low-density a-InGaZnO<sub>4</sub> model with ρ = 5.53 g·cm⁻³, In atom (neighbours O at 2.03, 2.11, 2.12, 2.28 and 2.32 Å; nearest metal Ga at 2.98 Å; 2.58 Å from the defect) at an O vacancy (charge +2; the missing O was bonded to 2 In and 2 Zn; nearest metals In at 2.0 Å, Zn at 2.5 Å, In at 2.6 Å, Zn at 3.1 Å and Zn at 3.3 Å) by r2SCAN ΔSCF (remark: not checked against measurements; a learned potential made the glass; includes a lasting rearrangement of the glass; without the cell's charged background, about 0.2 eV higher per unit of positive charge) → core-level In 3d binding-energy shift (relative to its element's mean in the defect-free film) 0.58 eV
methyl-terminated amorphous SiO<sub>2</sub> with residual OH (2.8 Si-CH<sub>3</sub> and 1.4 OH per nm²), a model of SiOCH, reaction O-H* + Ru(EtCp)2 → O-Ru(EtCp)* + EtCpH (Ru(EtCp)2 = bis(ethylcyclopentadienyl)ruthenium) at a full inhibitor layer of (dimethylamino)trimethylsilane (bound by SiMe3(NMe2) + H* → SiC3H9* + C2H7N; 0.7 per nm²), 1.45 nm² supercell, gas pressure 10 Pa by transition-state theory on rev-vdW-DF2//r2SCAN+rVV10 (remark: not checked against measurements; one patch of a glass that a learned potential made; the slab may have a lower form; with estimated vibrations) → Arrhenius activation energy of the reaction from the adsorbed state (250 °C) 2.34 eV, log10 of the rate constant of the reaction from the adsorbed state in s⁻¹ (250 °C) -9.4, log10 of the reverse rate constant in s⁻¹ (250 °C) 7.7, Arrhenius activation energy of desorption of the gaseous product (250 °C) 1.31 eV, log10 of the rate constant of desorption of the gaseous product in s⁻¹ (250 °C) 6.6, log10 of the reaction probability per collision (250 °C) -23.4